| Formula | Space group | System | Functional | Nearest-neighbor H-Sc distance (charge state +1) [Å] | Hydrogen displacement from the lattice site in the +1 charge state [Å] | Nearest-neighbor H-Sc distance (charge state 0) [Å] | Hydrogen displacement from the lattice site in the 0 charge state [Å] | Nearest-neighbor H-Sc distance (charge state -1) [Å] | Hydrogen displacement from the lattice site in the -1 charge state [Å] |
|---|---|---|---|---|---|---|---|---|---|
| cubic Sc2O3 | Ia-3 | H on O's site | r2SCAN | 2.17 | 0.03 | 2.08 | 0.03 | 2.00 | 0.29 |